crystal	symmetry	case	method	remark	result
amorphous 3:1:2 indium-gallium-zinc oxide	-	O atom (bonded to 2 In and 2 Zn at 1.95 to 2.44 Å), quenched structure 3, no defects	r²SCAN with semicore states	such values missed their lab check; a learned potential made the glass	electric quadrupole coupling constant C_Q of the O-17 nucleus 2.81 MHz
AlN	P63mc	ordered alloy with Si on 1 of 8 Al sites, wurtzite structure, neutral Al7SiN8 cell of symmetry P3m1, in tension along [0001], other stresses relaxed	HSE06 on r²SCAN geometries	on a coarse k-mesh that may miss the band edges	HOMO–LUMO gap at the maximum r2SCAN stress (zero if the dopant introduces carriers) 0.00 eV
anatase TiO2 with 2 Ga for Ti and 1 O vacancy in 16 formula units	-	lowest arrangement found, stress-free	HSE06 on r²SCAN+rVV10 geometries	the same calculation in r2SCAN+rVV10 missed its lab check; these methods wrongly put other TiO2 phases below rutile	relative energy (rutile = 0) -80.2 meV per formula unit
attack of HCl in water that splits the In–N bond of [In(OH)3–NH2]⁻ (an anionic cluster modeling InN in an alkaline environment)	-	pathway with the new ligand coordinating to the metal first, 3 additional explicit waters, preformed etchant complex at 1 mol/L	PBE0-D3(BJ)/SMD//B3LYP-D4	this method missed its lab check; the metal has fewer neighbors than in many solids, so may react far more easily than its film; the metal may hold too few waters; ωB97M-V's barriers on metals are below measured ones	free energy of activation ΔG_act (25 °C, max. rise from reactants or any prior minimum) 34.2 kJ mol⁻¹; log10 of the Eyring rate constant per bond (s⁻¹) at 25 °C and 1 M preassociated etchant 6.8
a-InGaZnO4 with OH coverage of 6.9 nm⁻²	-	Cl atom (in Cl2Hf; bonded to Hf; one of 2 alike) of the adsorbed product of the step O-H* + O-HfCl3* → (O)2HfCl2* + HCl (earlier: HfCl4 binds at O-H and loses Cl as HCl), surface coverage 0.86 nm⁻²	r²SCAN ΔSCF on r²SCAN+rVV10 geometries	not checked against measurements; one small patch, and a learned potential made the glass; the surface is metastable, as it has a lower form; the product may have lower forms	chemical shift ΔE_b of the chlorine 2p3/2 binding energy relative to chlorine bonded to hafnium in HfCl4 vapour -2.60 eV; initial-state Cl 2p3/2 chemical shift referenced to Hf-bonded Cl in the free HfCl4 molecule -1.85 eV; screening contribution to the Cl 2p3/2 binding energy shift with respect to Cl bound to Hf in gaseous HfCl4 -0.75 eV
4H-carborundum	-	Y substituting for C, 4H structure, yttrium shifted off the quasicubic carbon site to an interstitial-like position next to the vacancy, 1×10²⁰ defects per cm³ in the +3 charge state, ignoring scattering by free carriers, at 300 K in the relaxation time approximation	r²SCAN + T-matrix and Boltzmann transport	this method missed its lab check on dopants that give free carriers; the defect's scattering is probably a little low	ν at 50% cumulative κ_L 2.1 THz; MFP below which phonons contribute 50% of the lattice thermal conductivity 2700 nm
gaseous HfCl3(NCO)	-	name: trichloro(isocyanato)hafnium	binary-encounter-Bethe (BEB) theory on Hartree-Fock orbitals with an ωB97M-V threshold	not checked against measurements; Hartree-Fock's electronic state may differ from DFT's	peak total electron-impact ionisation cross-section 15.9 Å²; electron energy at the ionization cross section maximum 79 eV
Si(111) whose top-layer Si atoms each carry one H	-	etch step H2O2(g) → OH (on its neighbour Si) + OH (on the site's own Si), with the surface's Si-Si (the named bond) parted, which frees SiF3(OH) (the first reaction of H2O2 near the Si-Si back bond of (*Si)SiF3; once the site has reacted with 2 HF), surface unit cell of 1.15 nm²	transition-state theory on RPBE//r²SCAN+rVV10	r2SCAN+rVV10 missed its lab check on barriers; another bond may react more easily	log10 of the reaction rate per free site (s⁻¹) from the gas at 1 Torr and 25 °C -15.2; log10 of the reaction rate per free site (s⁻¹) from the gas at 1 Torr and 250 °C -7.9; log10 of the reaction rate per free site (s⁻¹) from the gas at 1 Torr and 600 °C -3.7
bare Ru(0001)	-	reaction SiMe2(C2H4CF3)(NMe2) → SiMe2(C2H4CF3)* + NMe2* (SiMe2(C2H4CF3)(NMe2) = (dimethylamino)dimethyl(3,3,3-trifluoropropyl)silane), 1.01 nm² cell, gas at 10 Pa	transition-state theory on r²SCAN+rVV10	this method missed its lab check on sticking probabilities; crowded by its periodic images; the product can fall back, so it assumes a further step that takes 1 s; with estimated vibrations	log10 of net reaction events per site per second at 150 °C, disregarding competing reactions 0.4; log10 of net reaction events per site per second at 250 °C, disregarding competing reactions 2.3; log10 of net reaction events per site per second at 350 °C, disregarding competing reactions 1.5; log10 of net reaction events per site per second at 450 °C, disregarding competing reactions -0.3
gaseous BaH	-	name: barium monohydride	ωB97M-V//ωB97X-D3(BJ)	-	barium 6s content of the orbital vacated by vertical electron removal 81 %; hydrogen 1s content of the orbital vacated by vertical electron removal 6 %; fraction of the orbital vacated by vertical ionization not spanned by the occupied free-atom shells 13 %; r_rms of the orbital vacated on vertical ionisation 2.7 Å
β-Si3N4(0001) bearing 6.0 NH2 groups and 6.0 NH groups per nm²	-	reaction N-H* + SiH3(NSi2H6) → N-SiH2(NSi2H6)* + H2 (first ligand exchange), surface cell area 1.50 nm²	ωB97M-V//r²SCAN+rVV10	not checked against measurements; includes a rearrangement after desorption	desorption energy E_des (gaseous product) -0.05 eV
nickel monoaluminide (NiAl)	Pm-3m	stretched equally in all directions within (110), thickness unconstrained	RPBE	not checked against measurements	ideal biaxial strength (first maximum of the true stress) 16.7 GPa; nominal equibiaxial strain at the stress maximum 12 %
amorphous SiO2 with 4.1×10¹⁴ OH/cm²	-	HfCl4 adsorbed on a full inhibitor layer of 1,3-diisopropylimidazol-2-ylidene (bound by IiPr + H* → C9H17N2*; 0.7 per nm²), 1.45 nm² surface unit cell	HSE06-D3(BJ)//r²SCAN+rVV10	not checked against measurements; includes a rearrangement of the surface; one patch of a glass that a learned potential made; the slab has a lower form	molecular adsorption energy (negative if bound) -2.53 eV
HBr(ads) on clean W(110)	-	0.88 intact molecules per nm²	r²SCAN+rVV10	this method missed its lab check; at best metastable, as a reacted form is lower in r2SCAN+rVV10	adsorbate binding energy E_b (more negative = stronger binding) -0.53 eV
clean MgO(100) slab	-	surface Mg atom (bonded to 5 O, and to F of the adsorbate; level with the adsorbate-free surface's top heavy atom; one of 2 alike) beside intact adsorbed CF2, surface coverage 0.71 nm⁻²	r²SCAN ΔSCF on r²SCAN+rVV10 geometries	its lab check passed, but had no case like this; its calibration, in a metal, may not carry over; at best metastable, as a reacted form is lower	Mg 2p3/2 XPS peak position on a binding-energy scale zeroed at the adsorbate-free surface's vacuum level and calibrated with one measured line 54.20 eV
an O vacancy in amorphous In-Ga-Zn oxide (In:Ga:Zn = 5:1:6)	-	mean over O sites bonded to 1 Ga + 3 Zn	r²SCAN	a learned potential made the glass; not checked against measurements	ΔE_site relative to the average oxygen site (charge +2) 0.60 eV
interstitial-type H defect near the boundary of non-crystalline Al2O3 on non-crystalline In3GaZn2O8	-	a-Al2O3, 3.2 Å from interface 1, 1 O (q = +1) or 2 Al + 1 Zn (q = -1) neighbors, E_F at a-In3GaZn2O8 VBM, chemical potential from the H2 molecule	HISS	one site in one model; its depth differs with its charge; not checked against measurements	defect formation energy in charge state -1 5.42 eV
gas-phase dissociative electron attachment e⁻ + As(iPr)Cl2 → As(iPr)Cl + Cl⁻	-	-	r²SCAN-D4//ωB97X-D3(BJ)	not checked against measurements	thermochemical onset at 0 K -0.23 eV
the gas-phase dissociation P(SiH3)3 → P(SiH3)2 + SiH3	-	-	PBE0-D3(BJ)//ωB97X-D3(BJ)	not checked against measurements	bond dissociation energy at 0 K 3.08 eV
the gas-phase reaction Zn(mmp)2 → Zn(mmp) + mmp	-	mmp: 1-methoxy-2-methyl-2-propoxo	PBE0-D3(BJ)	-	min. d(Zn-O) to the dissociating ligand, reactant structure 1.820 Å; longest Zn-O contact to the leaving ligand before dissociation, in the reactant 2.237 Å; sum of Wiberg-Mayer bond orders to the leaving ligand 0.47; Bader charge of the leaving ligand in the reactant -0.65 e; electronic dissociation energy to unrelaxed fragments 407 kJ mol⁻¹
columbium (Nb)	Im-3m	free-standing (100) nanofilm (thickness 0.66 nm), 4-monolayer film, J ∥ [011], 300 K	r²SCAN	not checked against measurements; magnetic here, unlike the bulk, perhaps spuriously; functionals differ widely on its moments	ballistic conductance normalised to width 8.95 G₀/nm; ballistic conductance normalised to cross-sectional area 1.04 ×10¹⁵ S/m²; area-normalized ballistic conductance relative to bulk 0.566; conductivity relative to bulk at the same constant relaxation time 0.405; percentage of ballistic conductance carried by majority-spin electrons 57 %
PtSn4	Ccce	crystal structure from r2SCAN, cell edges c, a, b in order of increasing length	LAK + Boltzmann transport with a constant relaxation time	the same calculation in r2SCAN missed its lab check on Hall coefficients for a constant mean free path; a component's sign depends on the scattering that is assumed	ordinary low-field Hall coefficient R_H for B ∥ a at 295 K (negative for electrons) 4.58 ×10⁻¹⁰ m³/C; 295 K ordinary Hall coeff. (low field, B along b, − for electrons, + for holes) 11.3 ×10⁻¹⁰ m³/C; ordinary Hall resistivity per unit field ρ_H/B at 295 K for weak B along c (negative for electron-like conduction) 14.5 ×10⁻¹⁰ m³/C; orientation-averaged normal Hall coefficient at 295 K (low field, negative for n-type conduction) 10.1 ×10⁻¹⁰ m³/C
F_O defect in a-In-Ga-O (In/Ga = 2/1)	-	charge -1, as a fluoride ion, with two electrons trapped near it, with F bonded to Ga at 1.88 Å, In at 2.27 Å	r²SCAN	a learned potential made the glass; in a larger cell the conduction band may take its electrons; the ion has left its site, so it's more like an interstitial near a neutral vacancy	maximum harmonic wavenumber ν̃_max of the defect atoms, host held fixed 471 cm⁻¹; AIM charge q(F) of that atom -0.82 e
anatase TiO2 with 3 Si for Ti in 8 formula units	-	one quasi-random cell, stress-free, space group P2, the ideal anatase cell's axes a ≤ b	r²SCAN+rVV10	this method missed its lab check	a-axis soft-mode frequency 325 cm⁻¹; frequency of the soft mode polarized along b 325 cm⁻¹; frequency of the soft mode polarized along c 431 cm⁻¹; soft-mode share of the a-axis lattice permittivity 0.12; soft-mode dielectric strength normalised to the sum over all polar phonons (E ∥ b) 0.12; soft-mode fraction of the ionic dielectric tensor component ε_ion,cc 0.38
elementary step CHCHCHC* + * → CCHCHC* + H* on Rh(111)	-	-	harmonic transition-state theory on r²SCAN+rVV10//rev-vdW-DF2	the same calculation in rev-vdW-DF2 missed its lab check on barriers; the slab's lower magnetic state isn't used	log10(k_1/s⁻¹), forward step, T = 200 °C 11.0; log10(k_1/s⁻¹), forward step, T = 300 °C 11.4; log10(k_1/s⁻¹), forward step, T = 400 °C 11.7; log10 of the reverse rate constant in s⁻¹ at 300 °C, per site at unit coverages 7.8
YAl3N4	Cm	Ti substituting for Y, atomically ordered alloy, each species in equilibrium with its pure elemental phase	r²SCAN with HSE06 band edges	not checked against measurements	defect formation energy with E_F halfway between the VBM and CBM -1.98 eV; ground-state defect charge for E_F − E_V = E_g/2 1 e
Ni_Nb in a-Ni60Nb40	-	avg. over sites	r²SCAN	a learned potential made the glass	Q_B(Ni) -0.37 e; volume of the Bader basin of Ni 13.9 Å^3; on-site magnetic moment of Ni 0.0 μ_B; nearest-neighbour distance from Ni 2.56 Å
Nb3Te	Pm-3n	r2SCAN structure	HSE06 + Boltzmann transport with a constant relaxation time	the same calculation in r2SCAN missed its lab check on Hall coefficients for a constant mean free path	initial slope dρ_H/dB of the ordinary Hall resistivity at 295 K (negative if electron-like) -3.86 ×10⁻¹⁰ m³/C
the gas-phase protolysis Al(CH3CH(CH3)O)(CH3)2 + N2H4 → Al(NH2NH)(CH3)2 + CH3CH(CH3)OH	-	-	ωB97M-V//ωB97X-D3(BJ)	-	298 K reaction enthalpy 44.6 kJ mol⁻¹; Gibbs free energy of the products relative to the reactants at 100 °C and 1 bar 45.3 kJ mol⁻¹; Gibbs free energy of the products relative to the reactants at 200 °C and 1 bar 44.2 kJ mol⁻¹; Gibbs free energy of the products relative to the reactants at 300 °C and 1 bar 42.8 kJ mol⁻¹; Gibbs free energy of the products relative to the reactants at 400 °C and 1 bar 41.0 kJ mol⁻¹
two-atom system of uncharged Al and Fe in free space	-	zero of energy at infinitely separated atoms, lowest electronic state obtained	scalar-relativistic PBE0	not checked against measurements	E_int at R = 0.15 Å 11425.6 eV; E_int at R = 0.2 Å 6527.0 eV; E_int at R = 0.25 Å 4155.3 eV; E_int at R = 0.3 Å 2760.6 eV; E_int at R = 0.35 Å 1858.5 eV; E_int at R = 0.4 Å 1291.2 eV
aqueous conversion of [In(C2H6O7P2)(OH)(H2O)3] (octahedral, singlet, ligand bound by 2 phosphoryl O, protonated at alcohol O and phosphoryl O ×2) to [In(C2H6O7P2)(OH)(H2O)4] (octahedral, singlet, ligand bound by 1 phosphoryl O, protonated at alcohol O and phosphoryl O ×2)	-	balanced by liquid water; ligand, in any protonation state: 1-hydroxyethane-1,1-diphosphonate	r²SCAN-D4/SMD//B3LYP-D4 with no outer waters	not checked against measurements	standard Gibbs energy change (ΔG°, 25 °C) 19.0 kJ mol⁻¹
gaseous (tert-butyl)arsine (AsH2(tBu))	-	As atom (bonded to 2 H and C), isolated molecular species	HSE06 ΔSCF on r²SCAN+rVV10 geometries	its lab check passed, but lacked some of these elements	ΔE_B(As 3d5/2) relative to As bound to 3 H in AsH3(g) -0.99 eV